First-principles data

Li9NS3 (Pm-3m) was studied in DFT (PBEsol), where its formation energy equals -1.08 eV per atom. Within DFT (PBEsol), BaGeSi (P213) is found to have a formation energy of -0.46 eV per atom. Ag2TiN2 (P-3m1) was studied in DFT (r2SCAN), where its formation energy equals -0.34 eV per atom. Ta2ReS2Se4 (P3m1) was studied in DFT (r2SCAN) (remark: doubtful: it includes the strain energy of another functional's geometry), where its formation energy equals -0.70 eV per atom. Ba2NiO4 (Fd-3m) was studied in MS1 (remark: doubtful: it includes the strain energy of another functional's geometry), where its formation energy equals -1.57 eV per atom. TaCoGe (P-43m) was studied in DFT (r2SCAN), where its formation energy equals -0.07 eV per atom. NbRuAl (Amm2) was studied in DFT (r2SCAN), where its formation energy equals -0.41 eV per atom. Within DFT (r2SCAN), VMnCoNi (Pmmm) (remark: doubtful: it relaxed to a cell whose proportions differ from the given one's by over 8%) is found to have a formation energy of -0.19 eV per atom. Cu2GeSSe2 (Cmc21) was studied in DFT (r2SCAN), where its formation energy equals -0.32 eV per atom. Within rev-vdW-DF2, HfTiSe3Te (Cm) is found to have a formation energy of -1.12 eV per atom. Within DFT (PBEsol), LaAuSeSO8 (P3m1) is found to have a formation energy of -1.37 eV per atom. Ag3SnTe4 (Pmn21) was studied in hybrid DFT (HSE06) (remark: doubtful: it includes the strain energy of another functional's geometry), where its formation energy equals -0.17 eV per atom. ZrIrSb (P-62m) was studied in r²SCAN+SOC, where its formation energy equals -0.74 eV per atom. PbPd6Bi (P4/mmm) was studied in rMS-RPBEl, where its formation energy equals -0.26 eV per atom. Within revTPSS, Ta2TiCo9 (R3m) (remark: doubtful: it includes the strain energy of another functional's geometry) is found to have a formation energy of -0.23 eV per atom. Within PET-OMat-S (machine-learned potential), CrTa4NbGe6 (P2/m) is found to have a formation energy of 0.12 eV per atom.